Computed values

SrCo2Sb2 in I4/mmm | OFR2 | DOS within ~0.2 eV of EF 0.505 states/eV per atom | near-EF spin polarization 8.15 % | highest spin magnetic moment among all atomic sites 0.854 μB
orthorhombic MgRhSi2 in Cmcm, neutral vacant Si site, 32-atom cell | TM | DOS within ~0.4 eV of EF 0.295 states/eV per atom
YCuOSe in P4/nmm, Li substituting for Cu, 1 in 8 | evGW0@r2SCAN | calculated width of the largest electronic gap close to EF 2.261 eV | calculated occupied-unoccupied gap 2.261 eV [measured: undoped YCuOSe (tetragonal, P4/nmm): optical gap = 2.58 eV (powder, direct, diffuse reflection)]
rhombohedral InGeTe3 in R-3, two-dimensional structure, 1 layer | rVV10 | energy of cleavage 0.37 J m-2
(101) tetragonal Cu2Al5 surface in I4/mmm, 8.3 Å film | WC | calculated bandgap energy 0.00 eV
monoclinic SnSSe in C2/m | r2SCAN+D3(BJ)-ATM (remark: doubtful) | effective mass of electrons 0.59 m₀
orthorhombic CoC4N2H4Cl2 in Cmmm, two-dimensional structure, 3 layers | rVV10 | highest spin magnetic moment among all atomic sites 0.878 μB
monoclinic Sn4GeS4Se6 in Cm, two-dimensional structure, 2 layers | HSE06+D3(BJ) | ionization potential 6.57 eV
monoclinic VSn3S3Se5 in Pm, two-dimensional structure, 2 layers | rVV10 | energy of cleavage 0.38 J m-2
(100) tetragonal SrPdAl3 surface in I4mm, 6.5 Å film | mBEEF (remark: doubtful) | DOS within ~0.2 eV of EF 0.467 states/eV per atom
(010) orthorhombic SiGeO4 surface in Cmmm, 6.1 Å film | PBEsol+D3(BJ) | ionization potential 8.01 eV
(10-10) hexagonal Pd6SiSb2 surface in P-62m, 12.1 Å film | DFT-LDA | vacuum work function 4.83 eV
(110) cubic TaNbMoMn surface in F-43m, 11.0 Å film | DFT (PBEsol) | surface energy γ 2.96 J m-2
tetragonal Sc2GaSn3 in I4_1/amd | DFT (r2SCAN) | V/N 22.1 Å³/atom
In6P2As3Sb in P2/m | DFT (PBEsol) | lowest ω_opt(Γ) (< 0 if imaginary) 22.37 cm^-1
tetragonal CdFe2O4 in I4_1/amd | AM05+U | highest spin magnetic moment among all atomic sites 4.347 μB
(110) monoclinic SrSb2 surface in P2_1/m, 12.7 Å film | DFT (PBEsol) | DOS within ~0.2 eV of EF 0.465 states/eV per atom
HfTaS3Se in Pm | r2SCAN+D3(BJ) | E_f -1.46 eV per atom
Cu4P4As7N in P1 | hybrid DFT (HSE06) (remark: doubtful: it includes the strain energy of another functional's geometry) | E_f 0.07 eV per atom
tetragonal Sc5PSe4 in I4/m | DFT-LDA (remark: doubtful: it includes the strain energy of another functional's geometry) | E_f -1.77 eV per atom
cubic Y4RhAl in F-43m, Ag on the Rh site, 1 in 4 | SCAN+rVV10 | DOS within ~0.4 eV of EF 0.860 states/eV per atom
rhombohedral ScI3 in R-3, two-dimensional structure, 2 layers | HSE06+D3 | calculated min. direct gap 3.431 eV
CBiO3, neutral C vacancy in a sheet, 40-atom cell | hybrid DFT (HSE06) | calculated occupied-unoccupied gap 0.155 eV | net spin magnetic moment per cell 4 μB | highest spin magnetic moment among all atomic sites 0.805 μB
BaIr2GaSn in P4/nmm, (100) surface, 6.6 Å film | WC (remark: doubtful: it includes the strain energy of another functional's geometry) | surface energy γ 1.14 J m-2